| formula | system | method | work function [eV] |
|---|---|---|---|
| In3 Mg1 Y4 | (100)-oriented film, roughly 10 Å in thickness, corresponding to a {110} face of the cubic parent | HSE06 | 3.72 |